Simulation summary

transition-state theory on r2SCAN+rVV10 gives the reaction [C4H7O2]* + HfCl4 → Cl* + [C4H7O2]HfCl3 at a full inhibitor layer of butanoic acid (bound by nPrCOOH + OH* → C4H7O2* + H2O; 3.4 per nm²), less one molecule per cell, on amorphous SiO2 with 4.1 OH per nm² (1.45 nm² cell, gas at 10 Pa) (remark: not checked against measurements; a higher saddle may lie on the way; an unconfirmed saddle; one patch of a glass that a learned potential made; the slab has a lower form; with estimated vibrations) a log10 of the prefactor of the reaction from the adsorbed state in s⁻¹ at 250 °C of 13.1 and a common logarithm of the forward reaction rate coefficient (per second, from the adsorbed state) at 250 °C of -5.5.